First-principles data

We ran ωB97M-V/C-PCM//B3LYP-D4 on the aqueous cleavage of the Si-C bond of Si(OH)3-C2H5 (a cluster model of a low-k film, as made or after a plasma) by OH⁻ (3 additional explicit water molecules, 1 M etchant, associative mechanism) (remark: this method missed its lab check) and found that its complexation free energy at 25 °C (reactant complex minus separated reactants) is -5.7 kJ mol⁻¹, its ΔG_TS1 relative to the sum of the isolated reactants (Si–O bond making, T = 25 °C) is 48.9 kJ mol⁻¹, its ΔGIM relative to the sum of the isolated reactants (adduct intermediate, T = 25 °C) is 35.3 kJ mol⁻¹, its ΔG‡(TS2) with respect to the separated reactants for Si–C scission with H transfer at 25 °C is 129.6 kJ mol⁻¹ and its relative free energy of the product complex (PC) at 25 °C, with the sum of the isolated reactants set to zero is -100.7 kJ mol⁻¹.

We ran r2SCAN-D4/SMD//B3LYP-D4 on the H2SO4-aided aqueous reaction of water with the SiO2 model cluster Si(OSiH3)2(OH)-OSiH3 that breaks the Si–O bond (3 extra explicit H2O, [preassociated etchant] = 1 M, associative mechanism) (remark: this method missed its lab check) and found that its complexation free energy at 25 °C (reactant complex minus separated reactants) is 26.9 kJ mol⁻¹, its ΔG_TS1 relative to the sum of the isolated reactants (Si–O bond making, T = 25 °C) is 73.3 kJ mol⁻¹, its Gibbs free energy at 25 °C of adduct intermediate Int1 referenced to the infinitely separated reactants is 68.4 kJ mol⁻¹, its Gibbs free energy change from the separated reactants to the second intermediate, an adduct, at 25 °C is 65.3 kJ mol⁻¹, its Gibbs free energy of TS3 (Si-O bond cleavage and H transfer) relative to the separated reactants at 25 °C is 67.9 kJ mol⁻¹ and its relative free energy of the product complex (PC) at 25 °C, with the sum of the isolated reactants set to zero is 37.6 kJ mol⁻¹.

When Ge–O bond cleavage in GeF3-OSiH3 (a cluster model of SiGe oxide) by aqueous HF2⁻ (3 additional explicit water molecules, 1 M etchant, associative mechanism) is calculated with PBE0-D3(BJ)/SMD//B3LYP-D4 (remark: this method missed its lab check), the complexation free energy at 25 °C (reactant complex minus separated reactants) is 34.7 kJ mol⁻¹, the Gibbs free energy at 25 °C of adduct intermediate Int1 referenced to the infinitely separated reactants is -47.1 kJ mol⁻¹, the ΔG(TS2, Ge–F formation + H transfer) vs. separated reactants at 25 °C is -33.4 kJ mol⁻¹, the Gibbs free energy change from the separated reactants to the second intermediate, an adduct, at 25 °C is -73.1 kJ mol⁻¹, the G_rel of the 3rd intermediate (adduct, T = 25 °C, zero at isolated reactants) is -75.4 kJ mol⁻¹ and the relative Gibbs energy of TS4 (Ge-O bond breaking, 25 °C, separated reactants set to zero) is -32.0 kJ mol⁻¹.

We ran r2SCAN-D4/SMD//B3LYP-D4 on the OH⁻-induced splitting of the Si–Si linkage in SiH(SiH3)2-SiH3 (a molecular model of silicon) in water with N(CH3)4⁺ present (3 extra explicit H2O, [preassociated etchant] = 1 M, associative mechanism) (remark: this method missed its lab check) and found that its complexation free energy at 25 °C (reactant complex minus separated reactants) is 29.6 kJ mol⁻¹, its ΔG_TS1 relative to the sum of the isolated reactants (Si–O bond making, T = 25 °C) is 50.2 kJ mol⁻¹, its Gibbs free energy at 25 °C of adduct intermediate Int1 referenced to the infinitely separated reactants is 35.0 kJ mol⁻¹, its G(TS2) − G(separated reactants) for the Si–Si bond-breaking step at 25 °C is 61.6 kJ mol⁻¹, its ΔG(separated reactants → Int2) at 25 °C, with the bond cleaved and a new substituent on the central atom is 45.8 kJ mol⁻¹ and its relative free energy of the product complex (PC) at 25 °C, with the sum of the isolated reactants set to zero is -51.9 kJ mol⁻¹.

We ran LC-ωPBE-D3(BJ)/SMD//B3LYP-D4 on Si-O hydrolysis of Si(OH)3-OSn(OH)3(aq) by H2O (Sn silicate cluster) (3 additional explicit water molecules, pure water, associative mechanism) (remark: this method missed its lab check; includes the metal's uptake of water; the metal may hold too few waters; forms with a further bridge, which can be much lower, were left out) and found that its complexation free energy at 25 °C (reactant complex minus separated reactants) is -36.7 kJ mol⁻¹, its ΔG at 25 °C from the separated reactants to the first transition state (Si–O bond formation with hydrogen transfer) is 26.0 kJ mol⁻¹, its ΔGIM relative to the sum of the isolated reactants (adduct intermediate, T = 25 °C) is 4.3 kJ mol⁻¹, its free energy of the second transition state (Si–O bond breaking) relative to the isolated reactants at 25 °C is 16.2 kJ mol⁻¹ and its relative free energy of the product complex (PC) at 25 °C, with the sum of the isolated reactants set to zero is -23.6 kJ mol⁻¹.

We ran PBE0-D3(BJ)/SMD//B3LYP-D4 on the Si wet-etch reaction in which two HF molecules cleave the Si-Si bond of the model cluster SiH2(SiH3)-SiH3 in water (with 3 extra waters treated explicitly, 1 mol L⁻¹ preassembled etchant, direct pathway involving no adduct) (remark: this method missed its lab check) and found that its complexation free energy at 25 °C (reactant complex minus separated reactants) is 29.1 kJ mol⁻¹, its Gibbs energy of activation Δ‡G at 25 °C referenced to the separated reactants (Si–F bond making, Si–Si bond breaking, 5 hydrogen transfers) is 126.0 kJ mol⁻¹ and its relative free energy of the product complex (PC) at 25 °C, with the sum of the isolated reactants set to zero is -22.5 kJ mol⁻¹.

When the aqueous cleavage of the Ga-N bond of [Ga(OH)3-NH2]⁻ (a cluster model of GaN in an alkali) by H2O2 (keeping its O-O bond) (with 3 extra explicit water molecules and 1 M etchant, route where the new group first attaches to the metal) is calculated with PBE0-D3(BJ)/SMD//B3LYP-D4 (remark: this method missed its lab check; includes the metal's uptake of water; the metal may hold too few waters), the complexation free energy at 25 °C (reactant complex minus separated reactants) is -38.8 kJ mol⁻¹, the ΔG_TS1 relative to the sum of the isolated reactants (Ga–O bond making, T = 25 °C) is -11.8 kJ mol⁻¹, the Gibbs free energy of the intermediate (bond intact, new non-water ligand on the metal) relative to the separated reactants at 25 °C is -37.9 kJ mol⁻¹, the free energy of the second transition state (Ga–N bond breaking) relative to the isolated reactants at 25 °C is -23.0 kJ mol⁻¹ and the relative free energy of the product complex (PC) at 25 °C, with the sum of the isolated reactants set to zero is -46.0 kJ mol⁻¹.

When the aqueous cleavage of the Si-Ge bond of Si(GeH3)3-GeH3 (a cluster model of SiGe) by OH⁻ (3 further explicit waters, etchant at 1 mol/L, associative path) is calculated with ωB97M-V/SMD//B3LYP-D4 (remark: this method missed its lab check), the complexation free energy at 25 °C (reactant complex minus separated reactants) is 28.9 kJ mol⁻¹, the ΔG_TS1 relative to the sum of the isolated reactants (Si–O bond making, T = 25 °C) is 55.5 kJ mol⁻¹, the Gibbs free energy at 25 °C of adduct intermediate Int1 referenced to the infinitely separated reactants is 33.2 kJ mol⁻¹, the ΔG(separated reactants → Int2) at 25 °C, with the bond cleaved and a new substituent on the central atom is 31.0 kJ mol⁻¹, the ΔG(TS3, H transfer) vs. separated reactants at 25 °C is 40.2 kJ mol⁻¹ and the relative free energy of the product complex (PC) at 25 °C, with the sum of the isolated reactants set to zero is -46.1 kJ mol⁻¹.